Simulation summary

- amorphous InGaZnO4 (cooled at 3 K/ps), O atom (bonded to 4 Zn; 2.91 Å from the defect) at an O vacancy (charge +2; the missing O was bonded to 2 In, 1 Ga and 1 Zn; nearest metals Zn at 2.0 Å, In at 2.4 Å, Ga at 2.6 Å, In at 2.8 Å and Zn at 3.2 Å): r2SCAN (remark: such values missed their lab check; a learned potential made the glass) ¹⁷O quadrupole coupling C_Q (eQV_zz/h) 1.54 MHz, EFG tensor asymmetry 0.62